Computed values

Within DFT (r2SCAN), LiN$_{4}$Sr$_{2}$Tc in P2$_{1}$/m, #11 is found to have a calculated lowest direct bandgap of 1.72 eV.
BaLaIr in P-3m1 was studied in r2SCAN+rVV10, where its mean atomic volume equals 38.5 A^3/atom.
Within r2SCAN+U, F$_{7}$HgPu$_{2}$ in P$\bar{1}$, #2 is found to have a density of states at the Fermi level of 0.76 per eV per atom.
Within DFT (r2SCAN), CoNiSi in Pnma, #62 is found to have a net magnetization of 0.00 μB/atom.
Within r2SCAN+rVV10, Bi$_{2}$Rb$_{2}$SSc$_{2}$ in I4/mmm, #139 is found to have a nearest-neighbour Sc–S distance of 2.48 Å, a nearest-neighbour Sc–Bi distance of 3.17 Å and a nearest-neighbour Rb–S distance of 3.34 Å.
Ni$_{5}$Pt$_{6}$ in P1, #1 was studied in DFT (r2SCAN), where its net magnetization equals 0.60 μB/atom.
Within r2SCAN+rVV10, AgCl$_{4}$In in P$\bar{4}$2c, #112 is found to have an effective mass of electrons in the (001) plane of 0.48 m0 and an electron effective mass along c of 0.50 m0.
Within DFT (r2SCAN), B$_{2}$H$_{8}$Zn in I4$_{1}$22, #98 is found to have a mean Bader charge on zinc atoms of 1.15 e, a mean Bader charge on boron atoms of 1.77 e and a mean Bader charge on hydrogen atoms of -0.59 e.
Within DFT (r2SCAN), Co$_{4}$FeIr in P4/mmm, #123 is found to have a net magnetization of 1.95 μB/atom.
Br$_{2}$IPa in Imm2, #44 was studied in r2SCAN+rVV10, where its hole effective mass along the a axis equals 19 m0.
Within DFT (r2SCAN), Ta2Ni3Si in P63/mmc is found to have a width of the energy range where the principal components of Re ε differ in sign of 0.00 eV and a ⟨ε$_{2}$^inter⟩ (800–2500 nm) of 42.
C$_{20}$H$_{20}$Cu$_{5}$N$_{6}$O$_{14}$ in P$\bar{1}$, #2 was studied in hybrid DFT (HSE06), where its largest absolute integrated magnetization in any Cu atomic sphere equals 0.75 Bohr magnetons.
B$_{4}$La$_{2}$O$_{9}$ in P$\bar{1}$, #2 was studied in DFT (r2SCAN), where its electron effective mass for density of states calculations equals 18 m0, its N$_{C}$ (300 K) equals 2e+21 per cm³, its spacing of the two lowest CBs equals 0.01 eV, its hole effective mass m$_{p}$* equals 8.6 m0, its m$_{h}$* (DOS) equals 11 m0 and its effective density of states in the valence band at 300 K equals 9.4e+20 per cm³.
As$_{2}$Hf in I4/mcm, #140 was studied in DFT (r2SCAN), where its luminous transmittance T$_{lum}$ for a 10 nm thin film equals 22 %, its width of the energy range where the principal components of Re ε differ in sign equals 0.03 eV and its ⟨ε$_{2}$^inter⟩ (800–2500 nm) equals 8.1.
Within DFT (r2SCAN), Ga$_{10}$Ru$_{3}$Yb$_{2}$ in P4/mbm, #127 is found to have a (ρλ)_max (worst transport axis) of 44.3 ×10⁻¹⁶ Ω m².
Within r2SCAN+rVV10 shifted to the HSE06 gap, AgKTe$_{3}$U in Cmcm, #63 is found to have a refractive index at 589 nm for light polarized along a of 3.13, an index of refraction for b-polarized light (589 nm) of 2.80 and an index of refraction for c-polarized light (589 nm) of 3.24.